Calculated properties

Task: estimate the r2SCAN result for Y3ZnGa2 in P-3m1 (remark: metallic, and in good metals electrons carry most of the heat).
Answer: B/G 1.70, vl 4.65 km/s, shear wave velocity 2.67 km/s, Debye-averaged speed of sound 2.97 km/s, θD 313 K and minimum lattice thermal conductivity κ_min 0.70 W/(m K)

Q: What does r2SCAN give for Na3BO3 in P21/c?
A: The B/G is 2.12, the vl is 6.06 km/s, the shear wave velocity is 3.26 km/s, the Debye-averaged speed of sound is 3.64 km/s, the θD is 475 K and the minimum lattice thermal conductivity κ_min is 1.3 W/(m K).

Q: What does r2SCAN give for Sc4NiAu2Zn in R-3m (remark: metallic, and in good metals electrons carry most of the heat)?
A: The B/G is 2.57, the vl is 4.53 km/s, the shear wave velocity is 2.29 km/s, the Debye-averaged speed of sound is 2.57 km/s, the θD is 290 K and the minimum lattice thermal conductivity κ_min is 0.73 W/(m K).

Task: estimate the r2SCAN result for Mg2ZnIn3 in Cm (remark: metallic, and in good metals electrons carry most of the heat).
Answer: B/G 3.95, vl 3.25 km/s, shear wave velocity 1.41 km/s, Debye-averaged speed of sound 1.60 km/s, θD 169 K and minimum lattice thermal conductivity κ_min 0.43 W/(m K)